Simulation summary

When an O atom (bonded to 3 In; 3.32 Å from the defect) at an O vacancy (charge +2; the missing O was bonded to 2 In and 1 Ga; nearest metals Ga at 2.1 Å, In at 2.2 Å, In at 2.3 Å, In at 3.2 Å and Zn at 3.3 Å) in amorphous In-Ga-Zn-O (In:Ga:Zn = 3:1:1) is calculated with HSE06 on r2SCAN geometries (remark: such values missed their lab check; a learned potential made the glass; includes a lasting rearrangement of the glass; the sign means little, as η is near 1), the NQCC C_Q for ¹⁷O is 4.17 MHz.
When an O atom (bonded to 1 Ga and 3 Zn; 2.50 Å from the defect) at an O vacancy with one H 2.2 Å away (charge -1; as H on metal; the missing O was bonded to 2 Ga and 1 Zn; the metals nearest to the vacant site are Ga at 1.6 Å, Zn at 1.7 Å, Ga at 2.7 Å, Zn at 3.1 Å and Zn at 3.2 Å) in amorphous In-Ga-Zn-O (In:Ga:Zn = 1:1:2) is calculated with r2SCAN (remark: such values missed their lab check; a learned potential made the glass; metals trap two of the electrons, and in HSE06 such forms are almost never as stable as charge +1; includes a lasting rearrangement of the glass), the NQCC C_Q for ¹⁷O is -2.03 MHz and the quadrupole asymmetry parameter η is 0.34.
When an O atom (bonded to 2 In and 1 Ga; 3.05 Å from the defect) at an O vacancy (charge 0; the missing O was bonded to 1 In and 2 Ga; nearest metals Ga at 1.5 Å, In at 1.6 Å, Ga at 2.6 Å, Ga at 3.3 Å and In at 3.4 Å) in amorphous In-Ga oxide (In:Ga = 1:1) is calculated with r2SCAN (remark: such values missed their lab check; a learned potential made the glass), the NQCC C_Q for ¹⁷O is 4.90 MHz and the quadrupole asymmetry parameter η is 0.14.
When an O atom (bonded to 1 In, 1 Ga and 1 Zn; 3.10 Å from the defect) at an O vacancy (charge +2; the missing O was bonded to 1 In, 1 Ga and 1 Zn; nearest metals In at 2.1 Å, Zn at 2.3 Å, Ga at 2.6 Å, Ga at 3.7 Å and Ga at 3.9 Å) in amorphous In-Ga-Zn oxide (In:Ga:Zn = 1:2:1) is calculated with r2SCAN (remark: such values missed their lab check; a learned potential made the glass), the NQCC C_Q for ¹⁷O is 5.06 MHz and the quadrupole asymmetry parameter η is 0.76.
When an O atom (bonded to 1 In and 2 Ga; 2.61 Å from the defect) at an O vacancy (charge +2; the missing O was bonded to 4 In; nearest metals In at 2.2 Å, In at 2.4 Å, In at 2.6 Å, In at 2.7 Å and In at 3.5 Å) in amorphous In-Ga oxide (In:Ga = 2:1) is calculated with r2SCAN (remark: such values missed their lab check; a learned potential made the glass), the NQCC C_Q for ¹⁷O is 4.21 MHz and the quadrupole asymmetry parameter η is 0.57.
We ran LAK on r2SCAN geometries on an O atom (bonded to 1 Ga and 2 Zn; to 1 Ga and 3 Zn without the defect; 1.75 Å from the defect) at interstitial H (charge +1; as a hydroxyl; nearest metals Zn at 2.3 Å, Ga at 2.4 Å, Zn at 2.5 Å, Ga at 2.6 Å and Zn at 3.1 Å) in amorphous In-Ga-Zn-O (In:Ga:Zn = 1:1:4) (remark: such values missed their lab check; a learned potential made the glass; includes a lasting rearrangement of the glass) and found that its NQCC C_Q for ¹⁷O is 3.60 MHz.
When an O atom (bonded to 1 Ga and 2 Zn at 1.81 to 1.91 Å) in gallium zinc oxide (amorphous, 1 Ga per 1 Zn) (defect-free, melt-quenched sample 6) is calculated with LAK on r2SCAN geometries (remark: such values missed their lab check; a learned potential made the glass; the sign means little, as η is near 1), the NQCC C_Q for ¹⁷O is 4.39 MHz.
When an O atom (bonded to 3 In and 1 Ga; 2.76 Å from the defect) at interstitial H (charge -1; as a hydroxyl; nearest metals Zn at 2.4 Å, Ga at 2.4 Å, Ga at 2.5 Å, Ga at 2.7 Å and In at 2.9 Å) in amorphous In-Ga-Zn-O (In:Ga:Zn = 3:2:1) is calculated with LAK on r2SCAN geometries (remark: such values missed their lab check; a learned potential made the glass; metals trap two of the electrons, and in HSE06 such forms are almost never as stable as charge +1; includes a lasting rearrangement of the glass), the NQCC C_Q for ¹⁷O is 2.29 MHz.
When an O atom (neighbours Ga at 1.86 Å (which has 4 O), Ga at 1.90 Å (4 O), In at 2.09 Å (5 O); 2.36 Å from the defect) at an O vacancy holding one H (charge +1; as H on metal; the missing O was bonded to 1 In and 2 Ga; nearest metals Ga at 1.7 Å, In at 2.1 Å, Ga at 2.3 Å, Ga at 3.2 Å and Ga at 3.4 Å) in amorphous In-Ga oxide (In:Ga = 1:5) is calculated with LAK on r2SCAN geometries (remark: such values missed their lab check; a learned potential made the glass), the NQCC C_Q for ¹⁷O is 5.93 MHz and the quadrupole asymmetry parameter η is 0.32.
We ran HSE06 on r2SCAN geometries on an O atom (bonded to 3 In and 1 Zn; 3.10 Å from the defect) at an O vacancy (charge +2; the missing O was bonded to 2 In and 1 Zn; nearest metals Zn at 1.9 Å, In at 2.2 Å, In at 2.3 Å, In at 3.2 Å and In at 3.5 Å) in amorphous In-Ga-Zn-O (In:Ga:Zn = 10:1:1) (remark: such values missed their lab check; a learned potential made the glass) and found that its NQCC C_Q for ¹⁷O is 2.87 MHz.
We ran HSE06 on r2SCAN geometries on an O atom (bonded to 2 In and 2 Zn; 3.12 Å from the defect) at interstitial H (charge -1; as a hydroxyl; nearest metals In at 2.2 Å, Zn at 2.3 Å, Zn at 2.3 Å, Zn at 2.5 Å and Zn at 2.8 Å) in indium zinc oxide (amorphous, 1 In per 1 Zn) (remark: such values missed their lab check; a learned potential made the glass; it may ionize in a larger cell; metals trap two of the electrons, and in HSE06 such forms are almost never as stable as charge +1) and found that its NQCC C_Q for ¹⁷O is 3.89 MHz.
When an O atom (bonded to 1 Ga and 2 Zn at 1.82 to 1.94 Å) in amorphous Ga-Zn oxide (Ga:Zn = 1:2) (defect-free, quenched sample 3) is calculated with r2SCAN with semicore states (remark: such values missed their lab check; a learned potential made the glass), the NQCC C_Q for ¹⁷O is 3.28 MHz.
When an O atom (bonded to 4 Zn; 2.57 Å from the defect) at an O vacancy holding two H (charge 0; as two H on metals; the missing O was bonded to 4 Zn; nearest metals Zn at 2.0 Å, Zn at 2.1 Å, Zn at 2.4 Å, Zn at 2.8 Å and Zn at 2.9 Å) in amorphous Ga-Zn oxide (Ga:Zn = 1:5) is calculated with r2SCAN (remark: such values missed their lab check; a learned potential made the glass; includes a lasting rearrangement of the glass), the NQCC C_Q for ¹⁷O is 2.34 MHz and the quadrupole asymmetry parameter η is 0.76.
When an O atom (bonded to 3 Ga; 2.69 Å from the defect) at an O vacancy holding one H (charge +1; as H on metal; the missing O was bonded to 3 Ga; nearest metals Ga at 1.6 Å, Ga at 2.8 Å, Ga at 3.0 Å, Ga at 3.1 Å and Ga at 3.3 Å) in Ga2O3 in the amorphous state is calculated with LAK on r2SCAN geometries (remark: such values missed their lab check; a learned potential made the glass), the NQCC C_Q for ¹⁷O is 5.34 MHz.
We ran LAK on r2SCAN geometries on an O atom (bonded to 2 In and 1 Ga at 1.81 to 2.24 Å) in amorphous In-Ga-Zn-O (In:Ga:Zn = 2:3:1) (defect-free, melt-quenched sample 8) (remark: such values missed their lab check; a learned potential made the glass) and found that its NQCC C_Q for ¹⁷O is 5.02 MHz.
When an O atom (neighbours Ga at 1.85 Å (which has 4 O), Ga at 1.87 Å (4 O), In at 2.28 Å (6 O); 2.34 Å from the defect) at an O vacancy holding one H (charge +1; as H on metal; the missing O was bonded to 1 In and 2 Ga; nearest metals Ga at 1.9 Å, In at 2.3 Å, Ga at 2.5 Å, Ga at 2.8 Å and Ga at 3.5 Å) in amorphous In-Ga oxide (In:Ga = 1:2) is calculated with LAK on r2SCAN geometries (remark: such values missed their lab check; a learned potential made the glass), the NQCC C_Q for ¹⁷O is 5.19 MHz and the quadrupole asymmetry parameter η is 0.78.